Computed values

At the DFT-r2SCAN level, L12 Pd₃Fe shows a density of states N(E) averaged over approximately EF ± 0.4 eV of 0.706 states/eV per atom, a spin polarization near EF of -41.92 % and a largest local magnetic moment (spin contribution) of 3.534 μB. In the lab, Pd3Fe (Pm-3m) shows an ordered moment of 2.73 μB (AuCu3 type, for Fe, literature value, atomic order possibly incomplete).

At the DFT-PBE level, a Bi dopant on a Ge site (Bi_Ge) (next to 2 Ge and 6 Pt) in ordered PtGe₀.₃₇₅Si₀.₆₂₅ (Pm, monoclinic) (1 in every 6 substituted) shows a density of states N(E) averaged over approximately EF ± 0.4 eV of 0.312 states/eV per atom.

At the DFT-PBEsol level, Hf₄Zr₄SiCN₆ (P2/m, monoclinic) shows a density of states N(E) averaged over approximately EF ± 0.4 eV of 0.315 states/eV per atom.

According to DFT-PBEsol, B substituting for Si in WSiC2 (R3m) (1 in 7) has a density of states N(E) averaged over approximately EF ± 0.4 eV of 0.362 states/eV per atom.

At the r2SCAN+rVV10 level, Zr₃NbC₄ (R-3m, rhombohedral) shows a density of states N(E) averaged over approximately EF ± 0.4 eV of 0.224 states/eV per atom.

At the DFT-PBE level, a neutral Al vacancy (V_Al) (next to 8 Al, 2 Nb and 2 Ti) in TiNbAl₆ (C2/m, monoclinic) (24-site supercell) shows a density of states N(E) averaged over approximately EF ± 0.4 eV of 0.497 states/eV per atom.

At the DFT-PBEsol level, a Li dopant on a Pd site (Li_Pd) in Pt₃Pd₂ (C2/m, monoclinic) (1 in every 12 substituted) shows a density of states N(E) averaged over approximately EF ± 0.4 eV of 1.387 states/eV per atom.

At the DFT-PBEsol level, A15 Mo3Ge (Pm-3n) shows a density of states N(E) averaged over approximately EF ± 0.4 eV of 0.508 states/eV per atom.

At the DFT-r2SCAN level, Cl substituting for O (site 5 of 5) in WReO6 (Pmma) (1 in 24) (remark: doubtful) shows a density of states N(E) averaged over approximately EF ± 0.4 eV of 0.153 states/eV per atom.

At the WC level, Au substituting for Pd in PdSe2 (Pa-3) (1 in 8) shows a density of states N(E) averaged over approximately EF ± 0.4 eV of 0.545 states/eV per atom.

According to DFT-r2SCAN, a neutral N self-interstitial (Nᵢ) in InAl₃N₃P (Cm, monoclinic) (24-site supercell) (remark: doubtful) has a density of states N(E) averaged over approximately EF ± 0.4 eV of 0.058 states/eV per atom.

At the DFT (LDA) level, Ni2SiGe (Pmc21) shows a density of states N(E) averaged over approximately EF ± 0.4 eV of 0.309 states/eV per atom.

According to rev-vdW-DF2, a neutral Se vacancy (V_Se) (next to 3 Ta) in TaMoSe₄ (P-6m2, hexagonal) (24-site supercell) has a density of states N(E) averaged over approximately EF ± 0.4 eV of 0.230 states/eV per atom.

At the DFT-PBEsol level, a neutral Pt vacancy (5-fold site) in YPt2Si2 (P4/nmm) (30-atom cell) (remark: doubtful: the average over energy may be far from the value at the Fermi level itself, and can even change the other way) shows a density of states N(E) averaged over approximately EF ± 0.4 eV of 0.474 states/eV per atom.

At the DFT-PBE level, a Hf dopant on a Nb site (Hf_Nb) (site 2 of 2) in TaNb₂CN₂ (Imm2, orthorhombic) (ε_biaxial = +1.5%, strain plane (001) in the ordered-cell basis, Hf doping level 25%) shows a density of states N(E) averaged over approximately EF ± 0.4 eV of 0.381 states/eV per atom.

At the DFT (LDA) level, a neutral Sb vacancy (V_Sb) in LaSbTe (P4/nmm, tetragonal) (24-site supercell) (remark: doubtful) shows a density of states N(E) averaged over approximately EF ± 0.4 eV of 0.293 states/eV per atom.

At the DFT-PBE level, a neutral Pd vacancy (V_Pd) in FePd (iron palladium) (R-3m, rhombohedral) (32-site supercell) shows a density of states N(E) averaged over approximately EF ± 0.4 eV of 1.007 states/eV per atom, a spin polarization near EF of -64.64 %, a total magnetization of the cell of 50.88 μB and a largest local magnetic moment (spin contribution) of 2.984 μB.

At the r2SCAN+rVV10 level, W2TiVS5Te3 (Cm) (remark: doubtful) shows a density of states N(E) averaged over approximately EF ± 0.4 eV of 0.429 states/eV per atom.

According to LAK, a neutral Ge vacancy (V_Ge) (site 3 of 3) in ordered NbMoGe₁.₅Si₂.₅ (Amm2, orthorhombic) (36-site supercell) has a density of states N(E) averaged over approximately EF ± 0.4 eV of 0.347 states/eV per atom.

At the AM05 level, an Al dopant on a Si site (Al_Si) (7-fold site) in TiNiSi₄ (R-3m, rhombohedral) (1 in every 16 substituted) shows a density of states N(E) averaged over approximately EF ± 0.4 eV of 0.310 states/eV per atom.

According to DFT-PBE, a neutral C vacancy (site 3 of 4) in SnSi5C4Ge2 (P3m1) (36-atom cell) has a density of states N(E) averaged over approximately EF ± 0.4 eV of 0.189 states/eV per atom.

According to DFT-r2SCAN, neutral antisite Cu on the Ir sublattice (Cu_Ir) in IrCuAl₂ (Cmme, orthorhombic) (32-site supercell) has a density of states N(E) averaged over approximately EF ± 0.4 eV of 0.183 states/eV per atom.

At the rVV10 level, neutral antisite Hf on the Ta sublattice (Hf_Ta) in HfTaNb₂C₄ (P4mm, tetragonal) (32-site supercell) shows a density of states N(E) averaged over approximately EF ± 0.4 eV of 0.299 states/eV per atom.

At the revPBE level, a B dopant on a S site (B_S) in Pt₃Bi₂S₂ (I2₁3, cubic) (1 in every 8 substituted) shows a density of states N(E) averaged over approximately EF ± 0.4 eV of 0.282 states/eV per atom.

At the vdW-DF level, a Ge dopant on a Ga site (Ge_Ga) in CuGaS₂ (copper thiogallate) (R-3m, rhombohedral) (1 in every 7 substituted) shows a density of states N(E) averaged over approximately EF ± 0.4 eV of 0.359 states/eV per atom.

According to r2SCAN+rVV10, W₂MoCrN₄ (P-3m1, trigonal) (remark: doubtful) has a density of states N(E) averaged over approximately EF ± 0.4 eV of 0.462 states/eV per atom.

At the DFT-PBE level, a Fe dopant on a Ni site (Fe_Ni) (site 1 of 3) in Pt₂Ni₅ (R-3m, rhombohedral) (Fe doping level: 20%) shows a density of states N(E) averaged over approximately EF ± 0.4 eV of 1.255 states/eV per atom, a spin polarization near EF of -58.93 %, a total magnetization of the cell of 6.069 μB and a largest local magnetic moment (spin contribution) of 2.778 μB.

At the DFT (LDA) level, a neutral S vacancy (site 2 of 3) in a sheet of PdNb2S6 (27-atom cell) (remark: doubtful: the average over energy may be far from the value at the Fermi level itself, and can even change the other way) shows a density of states N(E) averaged over approximately EF ± 0.4 eV of 0.246 states/eV per atom.

According to optB88-vdW, an Ir dopant on a Ni site (Ir_Ni) in B20 nickel monosilicide (P2₁3, cubic) (1 in every 16 substituted) (remark: doubtful: the average over energy may be far from the value at the Fermi level itself, and can even change the other way) has a density of states N(E) averaged over approximately EF ± 0.4 eV of 0.349 states/eV per atom.

At the DFT-r2SCAN level, HfTa2C3 (C2/m) shows a density of states N(E) averaged over approximately EF ± 0.4 eV of 0.258 states/eV per atom.

According to DFT-PBEsol, P substituting for C in Sr2Sc2CAs2 (P-6m2) (1 in 4) has a density of states N(E) averaged over approximately EF ± 0.4 eV of 0.385 states/eV per atom.

According to AM05, Au substituting for Cu (next to 6 Al and 4 Co) in CoCuAl2 (Cmmm) (1 in 9) (remark: doubtful) has a density of states N(E) averaged over approximately EF ± 0.4 eV of 0.609 states/eV per atom.